Simulation summary

optB86b-vdW run on 5-layer stack of BN in Ab Ca Bc Ab Ba stacking, stacking listed bottom to top, anions in uppercase (remark: not checked against measurements) finished: average electrostatic potential at the atoms of layer 2 relative to those of layer 1 (layers numbered from the bottom) = -117.8 mV, average electrostatic potential at the atoms of layer 3 relative to those of layer 2 (layers numbered from the bottom) = -144.9 mV, average electrostatic potential at the atoms of layer 4 relative to those of layer 3 (layers numbered from the bottom) = -143.7 mV, average electrostatic potential at the atoms of layer 5 relative to those of layer 4 (layers numbered from the bottom) = -25.9 mV
optB86b-vdW run on stack of 5 WSe2 monolayers arranged as AbA BcB AbA BaB AbA, stacking listed bottom to top, anions in uppercase (remark: not checked against measurements) finished: average electrostatic potential at the atoms of layer 2 relative to those of layer 1 (layers numbered from the bottom) = -39.2 mV, average electrostatic potential at the atoms of layer 3 relative to those of layer 2 (layers numbered from the bottom) = 48.1 mV, average electrostatic potential at the atoms of layer 4 relative to those of layer 3 (layers numbered from the bottom) = 0.5 mV, average electrostatic potential at the atoms of layer 5 relative to those of layer 4 (layers numbered from the bottom) = -8.8 mV
DFT (LDA) run on stack of α-In2Se3 (fourfold side down), α-In2Se3 (fourfold side up) and α-In2Se3 (fourfold side down) (bottom to top) in AbBcA BcAaB AbBcA stacking, stacking listed bottom to top, anions in uppercase (remark: not checked against measurements) finished: average electrostatic potential at the atoms of layer 2 relative to those of layer 1 (layers numbered from the bottom) = 2.7 mV, average electrostatic potential at the atoms of layer 3 relative to those of layer 2 (layers numbered from the bottom) = -30.6 mV
rev-vdW-DF2 with spin-orbit coupling run on a 5-layer stack of MoS2 in AbA CaC AcA CaC AbA stacking, sites lettered from the bottom, anions in capitals (remark: not checked against measurements) finished: average electrostatic potential at the atoms of layer 2 relative to those of layer 1 (layers numbered from the bottom) = 69.7 mV, average electrostatic potential at the atoms of layer 3 relative to those of layer 2 (layers numbered from the bottom) = -0.2 mV, average electrostatic potential at the atoms of layer 4 relative to those of layer 3 (layers numbered from the bottom) = 0.2 mV, average electrostatic potential at the atoms of layer 5 relative to those of layer 4 (layers numbered from the bottom) = -69.7 mV
optB86b-vdW run on AbA BcB CbC polytype of 3-layer MoSe2, stacking listed bottom to top, anions in uppercase (remark: not checked against measurements) finished: average electrostatic potential at the atoms of layer 2 relative to those of layer 1 (layers numbered from the bottom) = -41.2 mV, average electrostatic potential at the atoms of layer 3 relative to those of layer 2 (layers numbered from the bottom) = -10.5 mV
optB86b-vdW run on stack of 5 WS2 monolayers arranged as AbA BcB AbA CaC AbA, stacking listed bottom to top, anions in uppercase (remark: not checked against measurements) finished: average electrostatic potential at the atoms of layer 2 relative to those of layer 1 (layers numbered from the bottom) = -48.7 mV, average electrostatic potential at the atoms of layer 3 relative to those of layer 2 (layers numbered from the bottom) = 56.8 mV, average electrostatic potential at the atoms of layer 4 relative to those of layer 3 (layers numbered from the bottom) = 57.0 mV, average electrostatic potential at the atoms of layer 5 relative to those of layer 4 (layers numbered from the bottom) = -63.8 mV
HSE06 on r2SCAN+rVV10 geometries run on a 3-layer stack of GaS in AbbA BccB CbbC stacking, sites lettered from the bottom, anions in capitals (remark: not checked against measurements) finished: average electrostatic potential at the atoms of layer 2 relative to those of layer 1 (layers numbered from the bottom) = 0.1 mV, average electrostatic potential at the atoms of layer 3 relative to those of layer 2 (layers numbered from the bottom) = -6.9 mV
HSE06 on r2SCAN+rVV10 geometries run on stack of α-In2Se3-type In2S3 (fourfold side down), α-In2Se3-type In2S3 (fourfold side down) and α-In2Se3-type In2S3 (fourfold side up) (bottom to top) in AbBcA BcCaB CbAaC stacking, stacking listed bottom to top, anions in uppercase (remark: not checked against measurements) finished: average electrostatic potential at the atoms of layer 2 relative to those of layer 1 (layers numbered from the bottom) = -1665.9 mV, average electrostatic potential at the atoms of layer 3 relative to those of layer 2 (layers numbered from the bottom) = -26.6 mV
optB86b-vdW run on 3-layer stack of H-MoTe2 in AbA BcB CbC stacking, stacking listed bottom to top, anions in uppercase (remark: not checked against measurements) finished: average electrostatic potential at the atoms of layer 2 relative to those of layer 1 (layers numbered from the bottom) = -44.2 mV, average electrostatic potential at the atoms of layer 3 relative to those of layer 2 (layers numbered from the bottom) = -10.8 mV
r2SCAN+rVV10 run on stack of α-In2Se3-type Ga2Se3 (fourfold side up), α-In2Se3-type Ga2Se3 (fourfold side down) and α-In2Se3-type Ga2Se3 (fourfold side down) (bottom to top) in AcBbA BaAcB AbBcA stacking, stacking listed bottom to top, anions in uppercase (remark: not checked against measurements; rough, as the gap is nearly or fully closed) finished: average electrostatic potential at the atoms of layer 2 relative to those of layer 1 (layers numbered from the bottom) = 21.5 mV, interlayer electron transfer from layer 1 up to layer 2 = -0.32 ×10¹² cm⁻², average electrostatic potential at the atoms of layer 3 relative to those of layer 2 (layers numbered from the bottom) = -1172.5 mV, interlayer electron transfer from layer 2 up to layer 3 = -3.10 ×10¹² cm⁻²
r2SCAN+rVV10 run on 4-layer stack of InSe in AbbA CaaC AbbA BaaB stacking, stacking listed bottom to top, anions in uppercase (remark: not checked against measurements) finished: average electrostatic potential at the atoms of layer 2 relative to those of layer 1 (layers numbered from the bottom) = 16.1 mV, interlayer electron transfer from layer 1 up to layer 2 = -0.45 ×10¹² cm⁻², average electrostatic potential at the atoms of layer 3 relative to those of layer 2 (layers numbered from the bottom) = -2.4 mV, interlayer electron transfer from layer 2 up to layer 3 = 0.35 ×10¹² cm⁻², average electrostatic potential at the atoms of layer 4 relative to those of layer 3 (layers numbered from the bottom) = -13.6 mV, interlayer electron transfer from layer 3 up to layer 4 = 0.10 ×10¹² cm⁻²
rev-vdW-DF2 run on a 3-layer stack of WSi2N4 in AbBcBbA BcCaCcB CaAbAaC stacking, sites lettered from the bottom, anions in capitals (remark: not checked against measurements) finished: average electrostatic potential at the atoms of layer 2 relative to those of layer 1 (layers numbered from the bottom) = 140.5 mV, average electrostatic potential at the atoms of layer 3 relative to those of layer 2 (layers numbered from the bottom) = 135.6 mV
rev-vdW-DF2 run on 4-layer stack of MoSi2N4 in AbBcBbA BcCaCcB AbBcBbA BcCaCcB stacking, stacking listed bottom to top, anions in uppercase (remark: not checked against measurements) finished: average electrostatic potential at the atoms of layer 2 relative to those of layer 1 (layers numbered from the bottom) = 133.9 mV, average electrostatic potential at the atoms of layer 3 relative to those of layer 2 (layers numbered from the bottom) = -130.9 mV, average electrostatic potential at the atoms of layer 4 relative to those of layer 3 (layers numbered from the bottom) = 129.5 mV